At the r²SCAN level, Ag2InMg [Fm-3m] (remark: not checked against measurements; the lattice has imaginary phonons at 295 K in one or more functionals) shows a squared intraband plasma frequency in energy units, ħ²ω_p² of 59.5 eV².